| crystal | space group | system | functional | remark | result |
|---|---|---|---|---|---|
| corundum (Al2O3) | - | point defect Si_Al, charge +1, atom: Al with 6 O at 1.83 to 2.00 Å, 2.6 Å from the defect | r2SCAN ΔSCF | such values missed their lab check, which had only other elements | core-level Al 2p binding-energy shift (relative to the perfect crystal) 0.52 eV; initial-state part of the Al 2p shift (relative to the perfect crystal) 0.51 eV; final-state (screening) part of the Al 2p shift (relative to the perfect crystal) 0.01 eV |
| wurtzite AlN | P6_3mc | nearest-neighbor v_N–B_Al pair, charge +3, atom: Al with 4 N at 1.82 to 2.21 Å and 2 Al at 2.64 Å, 2.6 Å from the defect | HSE06 ΔSCF on r2SCAN geometries | such values missed their lab check, which had only other elements | core-level Al 2p binding-energy shift (relative to the perfect crystal) 1.71 eV |